First-principles data

| formula | system | functional | height gain of the AlF after 161.05 fs [Å] |
|---|---|---|---|
| initially bare Al(100), then modified (added F: 0.8 per nm²) | recoil ejection of AlF from the surface, kick along the outward normal to the group AlF as a whole with ligands that it shared with its neighbours, which has 8 Al-Al and 1 F-Al bonds to the surface and whose Al lies 1.16 Å below the highest atom, 1.27 nm² cell at 0 K, one trajectory after a recoil of 3.124 eV | r²SCAN molecular dynamics | 3.53 |